crystal & functional & bulk modulus B [GPa] \\
\hline
antifluorite Rb$_2$Se & r2SCAN+D3(BJ) & 16 \\